Computed values

Compound & Symmetry & Case & Functional & Result \\
\hline
Pt5Au & P4/mmm & - & MS1 & mean atomic volume 15.1 Å³ per atom \\
Ca$_{3}$O$_{4}$Zn & Cmmm & uniaxial strain ∥ [001]: -2.4% & r²SCAN & minimum optical phonon frequency ω$_{min}$ at the Γ point (imaginary modes negative) -73.23 1/cm; average ε$_{∞}$ 3.859; mean long-wavelength refractive index 1.964 \\